Calculated properties

We ran r2SCAN+rVV10 with HSE06 band edges on the cubic Pt (100)/trigonal La2O2Se (01-11) interface (remark: this method failed a lab check: a barrier's change between two metals on one substrate) and found that its n-type Schottky barrier is 2.04 eV and its p-type Schottky barrier is 1.22 eV.
We ran r2SCAN+rVV10 with HSE06 band edges on Fe (110) on top of Sc2O3 (110) (bixbyite structure) and found that its n-type Schottky barrier is 1.98 eV.
When cubic AlSb (110) covered by tetragonal ZrSiO4 (100) is calculated with r2SCAN+rVV10 with HSE06 band edges, the valence band offset (ZrSiO4 relative to AlSb) is -4.53 eV and the conduction band offset (ZrSiO4 relative to AlSb) is 0.408 eV.
We ran r2SCAN+rVV10 on hexagonal Zr3Al3C5 (0001) deposited on orthorhombic SrZnO2 (100), coincidence cell 2 and found that its shortest film–substrate distance is 1.70 Å and its interfacial dipole is -0.0897 eV.